Simulation summary

Within GGA-PBEsol, diffusion of the pair of substitutional Al and a vacancy on Ti sites along the Σ3 (111)[1-10] symmetric tilt grain boundary in rock-salt TiN (remark: not checked against measurements) is found to have a migration energy barrier in the [1-10] direction of 4.02 eV, a migration energy barrier in the [11-2] direction of 4.02 eV, a lowest activation energy for migration along the boundary minus that in the bulk of 0.08 eV and a migration barrier in the easiest direction minus the bulk's, plus the segregation energy of 0.09 eV.
diffusion of the pair of substitutional Ru and a vacancy on Ni sites along the (011) twin boundary in MnP-type NiSi was studied in r²SCAN (remark: not checked against measurements), where its migration energy barrier in the [100] direction equals 2.57 eV, its migration energy barrier in the [01-1] direction equals 2.67 eV, its lowest activation energy for migration along the boundary minus that in the bulk equals -0.44 eV and its migration barrier in the easiest direction minus the bulk's, plus the segregation energy equals -0.68 eV.
Within RPBE on r2SCAN geometries, Sc migration by the vacancy mechanism in Ta2C [P-3m1] (on Ta's site, paired with a vacancy of Ta) (remark: not checked against measurements; activation energies built on it missed their lab check) is found to have an in-plane migration barrier, (001) plane of 3.53 eV, an Em (3D), upper bound of 6.02 eV and an E_saddle,max (solute hops) − E_min (solute–vacancy pair) of 3.25 eV.
Vacancy-mediated germanium diffusion in Zr [P6_3/mmc, #194] (occupying the Zr lattice site, associated with a missing Zr atom) was studied in optB86b-vdW on r2SCAN geometries (remark: not checked against measurements), where its in-plane migration barrier, (001) plane equals 1.04 eV, its Em (3D), upper bound equals 1.17 eV, its E_saddle,max (solute hops) − E_min (solute–vacancy pair) equals 1.04 eV and its solute–vacancy binding energy (positive = attractive) equals 0.17 eV.